compound, symmetry, theory, density [g/cm³], mean distance to the nearest neighbour [Å], lattice constant a [Å], lattice constant c [Å], mean distance from the Te site to its 6 nearest neighbours [Å]
ZrTe (zirconium monotelluride), No. 129, PBEsol, 7.621, 2.910, 3.758, 6.753, 3.057